First-principles data

Task: estimate the r2SCAN result for an O atom (bonded to 3 In and 1 Ga; 3.82 Å from the defect) at interstitial H (charge -1; as a hydroxyl; nearest metals In at 2.3 Å, Zn at 2.4 Å, In at 2.6 Å, In at 2.7 Å and In at 3.4 Å) in amorphous In-Ga-Zn-O (In:Ga:Zn = 4:1:1) (remark: such values missed their lab check; a learned potential made the glass; it may ionize in a larger cell; metals trap two of the electrons, and in HSE06 such forms are almost never as stable as charge +1; includes a lasting rearrangement of the glass).
Answer: ¹⁷O quadrupolar coupling constant C_Q 2.68 MHz and EFG asymmetry parameter η 0.59

Q: What does LAK on r2SCAN geometries give for an O atom (bonded to 2 In, 1 Ga and 1 Zn; 3.81 Å from the defect) at interstitial H (charge -1; as H on metal; nearest metals Zn at 1.6 Å, Zn at 1.7 Å, In at 3.2 Å, In at 3.2 Å and Ga at 3.3 Å) in amorphous InGaZnO4 (remark: such values missed their lab check; a learned potential made the glass; usually not the lowest form at this charge)?
A: The ¹⁷O quadrupolar coupling constant C_Q is 2.33 MHz.

Task: estimate the LAK on r2SCAN geometries result for an O atom (bonded to 2 Ga and 1 Zn; 3.49 Å from the defect) at interstitial H (charge +1; as a hydroxyl; nearest metals Zn at 2.3 Å, Zn at 2.4 Å, Ga at 2.5 Å, In at 2.9 Å and In at 2.9 Å) in amorphous In-Ga-Zn-O (In:Ga:Zn = 2:1:3) (remark: such values missed their lab check; a learned potential made the glass).
Answer: ¹⁷O quadrupolar coupling constant C_Q 3.53 MHz

Task: estimate the HSE06 on r2SCAN geometries result for an O atom (bonded to 2 Ga and 1 Zn; 3.54 Å from the defect) at interstitial H (charge +1; as a hydroxyl; nearest metals Ga at 2.5 Å, Zn at 2.6 Å, Zn at 2.6 Å, Zn at 2.7 Å and Zn at 2.7 Å) in amorphous In-Ga-Zn oxide (In:Ga:Zn = 1:3:2) (remark: such values missed their lab check; a learned potential made the glass).
Answer: ¹⁷O quadrupolar coupling constant C_Q 5.23 MHz

Task: estimate the r2SCAN with semicore states result for an O atom (bonded to 3 In at 2.03 to 2.18 Å) in glassy In2O3 (defect-free quenched configuration #2) (remark: such values missed their lab check; a learned potential made the glass).
Answer: ¹⁷O quadrupolar coupling constant C_Q 6.01 MHz

Q: What does LAK on r2SCAN geometries give for an O atom (bonded to 1 Ga and 3 Zn at 1.86 to 2.14 Å) in amorphous In-Ga-Zn-O (In:Ga:Zn = 5:1:6) (defect-free quenched configuration #3) (remark: such values missed their lab check; a learned potential made the glass)?
A: The ¹⁷O quadrupolar coupling constant C_Q is -3.31 MHz.

Q: What does LAK on r2SCAN geometries give for an O atom (bonded to 4 In; 3.59 Å from the defect) at interstitial H (charge -1; as a hydroxyl; nearest metals In at 2.7 Å, In at 2.7 Å, In at 2.7 Å, In at 2.8 Å and In at 2.9 Å) in amorphous In-Ga mixed oxide with a molar In-to-Ga ratio of 3:1 (remark: such values missed their lab check; a learned potential made the glass; it may ionize in a larger cell; metals trap two of the electrons, and in HSE06 such forms are almost never as stable as charge +1)?
A: The ¹⁷O quadrupolar coupling constant C_Q is 4.24 MHz.

Q: What does HSE06 on r2SCAN geometries give for an O atom (bonded to 3 In and 1 Zn at 2.02 to 2.26 Å) (the 3rd highest in coupling of 3 such) in amorphous In-Ga-Zn-O (In:Ga:Zn = 3:1:2) (defect-free quenched configuration #4) (remark: such values missed their lab check; a learned potential made the glass)?
A: The ¹⁷O quadrupolar coupling constant C_Q is -2.28 MHz.

Q: What does LAK on r2SCAN geometries give for an O atom (bonded to 2 In, 1 Ga and 1 Zn; 3.21 Å from the defect) at interstitial H (charge -1; as H on metal; nearest metals In at 1.9 Å, In at 2.0 Å, Zn at 3.1 Å, Zn at 3.3 Å and Zn at 3.5 Å) in amorphous In-Ga-Zn-O (In:Ga:Zn = 2:1:2) (remark: such values missed their lab check; a learned potential made the glass; usually not the lowest form at this charge; includes a lasting rearrangement of the glass)?
A: The ¹⁷O quadrupolar coupling constant C_Q is -1.71 MHz.

Task: estimate the r2SCAN result for an O atom (bonded to 3 Ga; 3.36 Å from the defect) at an O vacancy (charge 0; the missing O was bonded to 3 Ga; nearest metals Ga at 1.4 Å, Ga at 1.5 Å, Ga at 2.3 Å, Ga at 2.7 Å and Ga at 3.4 Å) in amorphous In-Ga mixed oxide with a molar In-to-Ga ratio of 1:5 (remark: such values missed their lab check; a learned potential made the glass; includes a lasting rearrangement of the glass; the sign means little, as η is near 1).
Answer: ¹⁷O quadrupolar coupling constant C_Q 5.29 MHz and EFG asymmetry parameter η 0.95

Q: What does HSE06 on r2SCAN geometries give for an O atom (bonded to 4 Ga; 3.82 Å from the defect) at interstitial H (charge -1; as a hydroxyl; nearest metals Ga at 2.3 Å, Ga at 2.5 Å, Ga at 2.6 Å, Ga at 2.9 Å and Ga at 3.2 Å) in amorphous Ga2O3 (remark: such values missed their lab check; a learned potential made the glass; metals trap two of the electrons, and in HSE06 such forms are almost never as stable as charge +1; includes a lasting rearrangement of the glass)?
A: The ¹⁷O quadrupolar coupling constant C_Q is 2.76 MHz.

Q: What does HSE06 on r2SCAN geometries give for an O atom (bonded to 3 Ga; 3.44 Å from the defect) at an O vacancy (charge +2; the missing O was bonded to 1 In and 2 Ga; nearest metals Ga at 1.7 Å, Ga at 2.1 Å, In at 2.8 Å, Zn at 3.0 Å and Ga at 3.4 Å) in amorphous In-Ga-Zn-O (In:Ga:Zn = 1:4:1) (remark: such values missed their lab check; a learned potential made the glass)?
A: The ¹⁷O quadrupolar coupling constant C_Q is 6.43 MHz.